Computed values

| formula | symmetry | case | theory | remark | result |
|---|---|---|---|---|---|
| Ni<sub>2</sub>PdPt | C2/m, #12 | -1% uniaxial strain along [100] | EAM (force field) | - | E<sub>strain</sub> 0.804 meV atom⁻¹; stress along the uniaxial loading direction (positive for tension) -2.057 GPa |
| akimotoite (MgO<sub>3</sub>Si) | R-3, #148 | -1% biaxial strain in the (0001) plane | rigid-ion Morse (force field) | - | E<sub>strain</sub> 2.852 meV atom⁻¹; mean biaxial stress (tension positive) -5.043 GPa |
| NiSi<sub>4</sub>Ti<sub>3</sub> | Pm, #6 | -1.5% biaxial strain in the (100) plane | MACE-MPA-0 (machine-learned potential) | - | E<sub>strain</sub> 4.080 meV atom⁻¹; mean biaxial stress (tension positive) -3.074 GPa |
| monoclinic HNaO | - | -2% uniaxial strain along [100] | PBE | - | E<sub>strain</sub> 1.183 meV atom⁻¹; stress along the uniaxial loading direction (positive for tension) -1.522 GPa |
| BiRuO3 | R3c | +0.8% biaxial strain in the (0001) plane | MACE-MPA-0 (machine-learned potential) | - | E<sub>strain</sub> 1.105 meV atom⁻¹; mean biaxial stress (tension positive) 1.726 GPa |
| CdZnTe2 | Cm | +3% biaxial strain in the (001) plane | PBEsol | - | E<sub>strain</sub> 10.11 meV atom⁻¹; mean biaxial stress (tension positive) 1.772 GPa |
| N<sub>3</sub>Sc<sub>2</sub>Y | C2/m, #12 | +3% biaxial strain in the (100) plane | r2SCAN | doubtful | E<sub>strain</sub> 29.33 meV atom⁻¹ |
| N<sub>2</sub>NbTa | P-6m2, #187 | -2% biaxial strain in the (0001) plane | PET-OMAD-S (machine-learned potential) | - | E<sub>strain</sub> 16.87 meV atom⁻¹; mean biaxial stress (tension positive) -13.60 GPa |
| Ru3Co | P-6m2 | -2% biaxial strain in the (0001) plane | PET-OMat-S (machine-learned potential) | - | E<sub>strain</sub> 19.64 meV atom⁻¹; mean biaxial stress (tension positive) -12.59 GPa |
| N<sub>2</sub>SnZn | R3m, #160 | +2.25% biaxial strain in the (11-20) plane | SevenNet-0 (machine-learned potential) | - | E<sub>strain</sub> 10.56 meV atom⁻¹; mean biaxial stress (tension positive) 5.188 GPa |
| Si5GeN8 | Cc | +2% biaxial strain in the (001) plane | GFN1-xTB (tight binding) | - | E<sub>strain</sub> 9.367 meV atom⁻¹; mean biaxial stress (tension positive) 6.423 GPa |
| hexagonal HgO | - | +1.5% uniaxial strain along [1-100], other dimensions held | PBE+D3 | - | E<sub>strain</sub> 0.947 meV atom⁻¹; stress along the uniaxial loading direction (positive for tension) 1.198 GPa |
| N<sub>6</sub>Sc<sub>5</sub>Y | Pmmm, #47 | -3% biaxial strain in the (001) plane, other dimensions held | PBEsol | - | E<sub>strain</sub> 36.89 meV atom⁻¹; mean biaxial stress (tension positive) -17.59 GPa |
| Ag<sub>3</sub>Cu<sub>2</sub>NiSn<sub>2</sub> | Pm, #6 | +3% biaxial strain in the (001) plane | PET-OMat-S (machine-learned potential) | - | E<sub>strain</sub> 8.944 meV atom⁻¹; mean biaxial stress (tension positive) 2.889 GPa |
| CoGeIrSi | P2<sub>1</sub>, #4 | +2% uniaxial strain along [001], other dimensions held | PBEsol | - | E<sub>strain</sub> 3.104 meV atom⁻¹; stress along the uniaxial loading direction (positive for tension) 3.804 GPa |
| CaP<sub>2</sub>Zn<sub>2</sub> | P-3m1, #164 | +1.5% biaxial strain in the (11-20) plane | PET-OMAD-S+D3(BJ) (machine-learned potential) | - | E<sub>strain</sub> 3.904 meV atom⁻¹; mean biaxial stress (tension positive) 2.305 GPa |
| rhombohedral InSe | - | -2% uniaxial strain along [11-20] | PBE+D3 | - | E<sub>strain</sub> 2.094 meV atom⁻¹; stress along the uniaxial loading direction (positive for tension) -1.127 GPa |
| AlInSe<sub>3</sub> | C2/m, #12 | +4.5% uniaxial strain along [100] | SevenNet-0 (machine-learned potential) | - | E<sub>strain</sub> 3.850 meV atom⁻¹; stress along the uniaxial loading direction (positive for tension) 1.111 GPa |
| NbSe<sub>2</sub> | - | 2D form, +2.4% uniaxial strain in its plane, at right angles to a shortest lattice vector | PET-MAD-S 1.6 (machine-learned potential) | - | E<sub>strain</sub> 3.374 meV atom⁻¹; in-plane uniaxial stress (+ tensile, − compressive) 1.253 N/m |
| Ge<sub>2</sub>STe | R3m, #160 | +1.5% biaxial strain in the (10-10) plane, other dimensions held | PBEsol | - | E<sub>strain</sub> 3.105 meV atom⁻¹; mean biaxial stress (tension positive) 1.615 GPa |
| cubic antiperovskite CFe<sub>3</sub>Zn | - | -0.8% biaxial strain in the (001) plane | CHGNet 0.3.0 (machine-learned potential) | - | E<sub>strain</sub> 1.205 meV atom⁻¹; mean biaxial stress (tension positive) -2.419 GPa |
| Cl<sub>6</sub>KNb | F-43m, #216 | +0.8% biaxial strain in the (001) plane | LDA | - | E<sub>strain</sub> 0.204 meV atom⁻¹; mean biaxial stress (tension positive) 0.141 GPa |
| pilsenite (Bi<sub>4</sub>Te<sub>3</sub>) | R-3m, #166 | +1.5% biaxial strain in the (0001) plane | LDA | - | E<sub>strain</sub> 3.098 meV atom⁻¹; mean biaxial stress (tension positive) 0.981 GPa |
| Pb<sub>6</sub>S<sub>3</sub>SeTe<sub>2</sub> | C2/m, #12 | +1.6% uniaxial strain along [100] | PBE | - | E<sub>strain</sub> 1.114 meV atom⁻¹; stress along the uniaxial loading direction (positive for tension) 0.749 GPa |
| Mg<sub>2</sub>Pt | P6<sub>2</sub>22, #180 | -1% biaxial strain in the (10-10) plane | PET-OMat-S (machine-learned potential) | - | E<sub>strain</sub> 1.834 meV atom⁻¹; mean biaxial stress (tension positive) -1.544 GPa |
| BiCoZr | F-43m, #216 | +1.5% biaxial strain in the (110) plane | r2SCAN | - | E<sub>strain</sub> 6.103 meV atom⁻¹; mean biaxial stress (tension positive) 3.271 GPa |
| LuNbO<sub>8</sub>Si<sub>2</sub> | I-4m2, #119 | -1.5% biaxial strain in the (001) plane | PBE | - | E<sub>strain</sub> 5.654 meV atom⁻¹; mean biaxial stress (tension positive) -5.594 GPa |
| CuSnO2 | - | sheet, +2% uniaxial strain along a shortest lattice vector, other dimensions held | PET-MAD-S 1.6 (machine-learned potential) | - | E<sub>strain</sub> 3.459 meV atom⁻¹; in-plane uniaxial stress (+ tensile, − compressive) 1.499 N/m |
| Si2CN4 | Aea2 | +2.4% biaxial strain in the (001) plane, other dimensions held | PBEsol | - | E<sub>strain</sub> 21.00 meV atom⁻¹; mean biaxial stress (tension positive) 10.32 GPa |
| Cd4SSeTe2 | Pm, monoclinic | uniaxially strained by -0.5% along [010] | PBE | - | E<sub>strain</sub> 0.122 meV atom⁻¹; stress along the uniaxial loading direction (positive for tension) -0.203 GPa |
| HgSe<sub>2</sub>Zn | P3m1, #156 | +3% shear strain between [11-20] and [1-100] | Stillinger-Weber (force field) | - | E<sub>strain</sub> 1.891 meV atom⁻¹; shear stress τ 0.790 GPa |
| theta-NTa | P-6m2, #187 | +3% biaxial strain in the (0001) plane, other dimensions held | SevenNet-0 (machine-learned potential) | - | E<sub>strain</sub> 41.31 meV atom⁻¹; mean biaxial stress (tension positive) 19.25 GPa |